Simulation summary

| Compound | Symmetry | System | Functional | Density of states within about 0.4 eV of the Fermi level [states/eV per atom] |
|---|---|---|---|---|
| tetragonal Pd4CaSr2Sb3 | No. 115 | point defect V_Pd× (site 3 of 3), 30-atom cell | r2SCAN+SOC | 0.442 |